Formula	Symmetry	Case	Method	Remark	Result
GaP	-	La atom occupying a Ga lattice site	HSE06	this charge state isn't settled	shortest La–P bond length, q = +2 2.75 Å; displacement of La from the lattice site in charge state +2 1.08 Å; shortest La–P bond length, q = +1 2.71 Å; displacement of La from the lattice site in charge state +1 0.86 Å; shortest La–P bond length, q = 0 2.66 Å; displacement of La from the lattice site in charge state 0 0.94 Å
gas-phase insertion reaction of SiH2 with ZrF4 giving Zr(SiH2F)F3	-	-	ωB97X-D3(BJ)	-	reacting Zr-F bond length in reactant 1 1.90 Å; Zr-F Mayer BO (reacting bond, reactant 1) 0.92; net charge on the Zr atom in reactant 1 by Hirshfeld partitioning 1.06 e
the reaction CHCHCHCHCH* → CHCHCH* + C2H2* on Al/Rh-terminated RhAl(110)	-	-	harmonic transition-state theory on optB88-vdW//rev-vdW-DF2	the same calculation in rev-vdW-DF2 missed its lab check on barriers	log10 kf(200 °C) in s⁻¹ 3.1; log10 kf(300 °C) in s⁻¹ 4.9; log10 kf(400 °C) in s⁻¹ 6.2; log10(k_rev/s⁻¹) at 300 °C, per site at unit coverages 5.0
a single Au adatom on Ir(111)	-	-	RPBE	the same calculation in r2SCAN+rVV10 missed its lab check on metal adatoms	energy change on adsorbing an isolated atom on the surface (negative if bound) -2.415 eV
reactant-side complex (gas-phase silylation, ScCl3 + SiH4 → Sc(SiH3)Cl2 + HCl)	-	singlet state	ωB97X-D3(BJ)	-	Sc–Cl distance (bond broken in the reaction) 2.27 Å; Mayer bond order (MBO) of the Sc–Cl bond cleaved during the reaction 1.09; H–Si distance (bond broken in the reaction) 1.52 Å; Mayer bond order (MBO) of the H–Si bond cleaved during the reaction 0.72; Sc-Si bond distance (bond that forms during the reaction) 3.12 Å; Mayer bond order (MBO) of the Sc–Si bond created during the reaction 0.20
bulk HfF4	C2/c	etch reaction HfF4(s) + 2 CH3OH(g) → HfF2(OCH3)2(g) + 2 HF(g)	r²SCAN+rVV10	-	overall reaction energy per atom removed 3.53 eV
a-SiO2 (4.1 OH/nm²)	-	reaction C2F3O2* + H* → CF3COOH at a full inhibitor layer of CF3COOH (bound by CF3COOH + OH* → C2O2F3* + H2O; 3.4 per nm²), cell footprint 1.45 nm²	rev-vdW-DF2//r²SCAN+rVV10	r2SCAN+rVV10 missed its lab check on layers' densities and losses; one patch of a glass that a learned potential made; the adsorbed product is no minimum; the slab has a lower form	energy of reaction to the adsorbed products 0.54 eV; by-product desorption energy 0.60 eV
gaseous SiMe3(OAc)	-	name: (acetato)trimethylsilane	B2GP-PLYP-D3(BJ)//ωB97X-D3(BJ)	not checked against measurements	VIE 10.23 eV; AIE 8.96 eV
H2O2 on 1 ML OH-capped 4H-SiC(0001) (one OH atop each top Si)	-	molecular adsorbate, areal density 1.02 nm⁻²	ωB97M-V//r²SCAN+rVV10	not checked against measurements; an idealized termination	adsorption energy (negative if bound) -0.48 eV
hydroxylated α-Al2O3 substrate, (0001) face, bridging OH site density 15.3 nm⁻²	-	reaction O-H* + O-SiCl3* → (O)2SiCl2* + HCl (later ligand exchange; following O-H* + SiCl4 → O-SiCl3* + HCl; the grafted Si is bonded to one O of the surface), cell cross-section 1.37 nm² parallel to the surface	rev-vdW-DF2//r²SCAN+rVV10	not checked against measurements	reaction energy to the separated products 0.80 eV; E_rxn to the isolated products, best site sampled 0.53 eV; reaction energy ΔE before by-product desorption, products adsorbed 0.30 eV; product desorption energy 0.50 eV
gas-phase dissociative electron attachment e⁻ + GaMeF2 → GaMeF + F⁻	-	-	r²SCAN-D4//ωB97X-D3(BJ)	not checked against measurements	thermochemical threshold at 0 K 2.12 eV
amorphous In2O3	-	In atom (with a share of the trapped electrons; neighbours O at 2.08, 2.13, 2.17 and 2.59 Å; nearest metal In at 2.89 Å; 1.43 Å from the defect) at an O vacancy holding one H (charge -1; as H on metal; the missing O was bonded to 3 In; nearest metals In at 1.4 Å, In at 1.9 Å, In at 2.3 Å, In at 3.1 Å and In at 3.8 Å)	HSE06 on r²SCAN geometries	such values missed their lab check, which had only other elements; a learned potential made the glass; metals trap two of the electrons, and in HSE06 such forms are almost never as stable as charge +1	¹¹⁵In NQCC (C_Q) 258 MHz; asymmetry parameter η of the electric field gradient tensor 0.71
amorphous In-Ga mixed oxide with a molar In-to-Ga ratio of 1:5	-	O atom (neighbours Ga at 1.88 Å (which has 3 O), Ga at 1.89 Å (4 O), In at 2.19 Å (5 O); 2.31 Å from the defect) at an O vacancy holding one H (charge 0; as H on metal; the missing O was bonded to 1 In and 3 Ga; nearest metals Ga at 1.9 Å, Ga at 2.1 Å, In at 2.3 Å, Ga at 2.3 Å and In at 3.5 Å)	HSE06 on r²SCAN geometries	not checked against measurements; a learned potential made the glass; it may ionize in a larger cell; this form is never the stable one in HSE06	isotropic ¹⁷O hyperfine constant a_iso -74.0 MHz; smallest-magnitude principal value of the ¹⁷O hyperfine tensor -65.4 MHz; ¹⁷O hyperfine principal value (intermediate in magnitude) -65.9 MHz; largest-magnitude principal value of the ¹⁷O hyperfine tensor -90.7 MHz
surface step Al(C2H5)2* + Ta(CH3)3Cl2* → Al(C2H5)2Cl* + Ta(CH3)3Cl* on the aluminum-terminated (110) face of Al3Ta	-	-	harmonic transition-state theory on optB88-vdW//rev-vdW-DF2	the same calculation in rev-vdW-DF2 missed its lab check on barriers; an adsorbed state has a lower form, perhaps behind a barrier; a lower minimum lies just before the saddle	log₁₀(k1/s⁻¹), forward step, per site with θ = 1 for each adsorbed reactant, T = 200 °C 13.0; log₁₀(k1/s⁻¹), forward step, per site with θ = 1 for each adsorbed reactant, T = 300 °C 13.1; log₁₀(k1/s⁻¹), forward step, per site with θ = 1 for each adsorbed reactant, T = 400 °C 13.1
SiH(CH3)3* → SiH(CH3)2* + CH3* on Ni(111)	-	-	RPBE//rev-vdW-DF2	it probably has a faster way to split	ETS − E(gas-phase reactant) 2.11 eV
hcp Ru(0001) / 3.5 F atoms nm⁻² / hcp Ru(0001)	-	stack order bottom → top, close-packed rows ∥	r2SCAN	an idealized interface	electrons lost per unit area by the F (Bader analysis, negative if gained) -2.3 e/nm²
a-TiO2 (4.1 OH/nm²)	-	reaction OH* + Hacac → acac* + H2O (Hacac = acetylacetone (enol)), cell footprint 1.46 nm²	optB88-vdW//r²SCAN+rVV10	r2SCAN+rVV10 missed its lab check on barriers; one patch of a glass that a learned potential made	activation barrier from the adsorbed state 0.01 eV; apparent activation energy relative to the separated reactants -1.18 eV
amorphous multicomponent oxide with In, Ga and Zn cations in a mole ratio of 2:3:1	-	In atom (bonded to 6 O; 3.54 Å from the defect) at an O vacancy (charge 0; the missing O was bonded to 2 In, 1 Ga and 1 Zn; nearest metals Ga at 1.6 Å, In at 1.7 Å, Zn at 2.1 Å, In at 2.5 Å and In at 3.5 Å)	r2SCAN	not checked against measurements; a learned potential made the glass; with the core hole its sign may differ	In 1s BE shift (initial state only) vs. mean In BE of the defect-free film -0.38 eV; In 1s binding energy shift in the initial-state approximation, relative to the same atom without the defect 0.01 eV
rhombohedral LiNbO3	#161	W atom occupying a Li lattice site	DD-RSH-CAM	an unsure finite-size correction	zero-phonon line for hole capture in charge state +4 4.11 eV; reorganisation energy λ for hole capture by a centre of charge +4 1.47 eV; ⟨ħω⟩ (h⁺ capture, initial q = +4) 79 meV; lower limit on the Huang–Rhys factor for hole capture by a center of charge +4 18.6; classical barrier for nonradiative hole capture in charge state +4 1.18 eV; peak photon energy emitted if hole capture by the +4 charge state is radiative 2.64 eV
Pt2Si	#139	(103)-oriented surface, outer planes as cut: Pt/Si/Pt/Pt at depths of 0.0/0.4/0.9/1.8 Å, axes: 4.0 × 4.0 × 6.0 Å	rev-vdW-DF2	not checked against measurements	surface energy γ 1.86 J/m^2
diamond cubic Si	Fd-3m	Au on Si's site next to interstitial H, charge -2, C3v symmetry, local vibrational mode: the only one, mainly a stretch of Au-H	PBEsol at r²SCAN's lattice	-	ω_harm (64-site cell, 1 k-point) 1792 cm-1
gaseous CoCl2(OMe2)⁻	-	in loosely held pieces, anion of: dichloro(dimethyl ether)cobalt	ωB97M-V//ωB97X-D3(BJ)	-	spin multiplicity of the lowest electronic state 3
ferroelectric orthorhombic HfO2	-	H interstitial defect complexed with a H interstitial defect, lowest-energy configuration for each charge state	HSE06	not checked against measurements	relaxation volume in charge state -2 with the Fermi level at the valence band maximum 6.4 Å^3; relaxation volume of the defect with charge -2, electron chemical potential at the CBM 3.6 Å^3; biaxial strain coefficient of the formation energy ((001) plane, tensile strain positive) in charge state -2, Fermi energy at the valence-band maximum -43 meV/%; formation energy strain slope, uniaxial tension ∥ [100], q = -2, EF − E_VBM = 0 66 meV/%
amorphous In-Ga-Zn oxide (In:Ga:Zn = 2:1:2)	-	In atom (with a share of the trapped electrons; neighbours O at 2.11, 2.14, 2.18, 2.22 and 2.43 Å; nearest metal In at 2.79 Å; 3.56 Å from the defect) at an O vacancy holding one H (charge -1; as H on metal; the missing O was bonded to 1 In, 1 Ga and 1 Zn; nearest metals Ga at 1.9 Å, Zn at 1.9 Å, In at 2.2 Å, In at 3.5 Å and Ga at 3.5 Å)	r2SCAN	such values missed their lab check, which had only other elements; a learned potential made the glass; it may ionize in a larger cell; metals trap two of the electrons, and in HSE06 such forms are almost never as stable as charge +1	¹¹⁵In NQCC (C_Q) -161 MHz; asymmetry parameter η of the electric field gradient tensor 0.75